DFT results

amorphous InGaZnO4 of low density (5.24 g/cm³), Ga atom (bonded to 4 O; 3.48 Å from the defect) at an O vacancy (charge +2; the missing O was bonded to 1 In, 1 Ga and 1 Zn; nearest metals In at 2.2 Å, Zn at 2.7 Å, Ga at 2.8 Å, Zn at 3.0 Å and Zn at 3.2 Å) by r²SCAN (remark: such values missed their lab check; a learned potential made the glass) -> quadrupole coupling C_Q of ⁷¹Ga 16.9 MHz, field-gradient asymmetry η 0.27